Calculated properties

The (010) surface plane of Ga2SSeTe (Cm) (7.8 Å slab) was studied in r2SCAN, where its calculated VBM–CBM gap equals 2.11 eV.